{"compound": "PbMgIn4Al4F30", "space_group": "#2", "method": "r2SCAN+rVV10", "density [g/cm³]": 4.67, "energy above competing phases [meV/atom]": 9, "cohesive energy [eV/atom]": 4.68}
{"compound": "Zn7HfPO4N5", "space_group": "#9", "method": "r²SCAN", "density [g/cm³]": 6.29, "energy above competing phases [meV/atom]": 56, "cohesive energy [eV/atom]": 4.21}
{"compound": "cesium molybdenum oxide Cs3MoO5", "space_group": "#139", "method": "r²SCAN", "density [g/cm³]": 4.08, "energy above competing phases [meV/atom]": 11, "cohesive energy [eV/atom]": 4.46}
{"compound": "Cu4InGa11As8S8", "space_group": "P-4m2", "method": "r²SCAN", "density [g/cm³]": 4.93, "energy above competing phases [meV/atom]": 27, "cohesive energy [eV/atom]": 3.53}